Simulation summary

Calculations on Ho3RuC4 in C2/m with r2SCAN yield a density of 9.85 g/cm³, an energy above competing phases of 34 meV/atom and a states at Fermi level of 0.33 per eV per atom.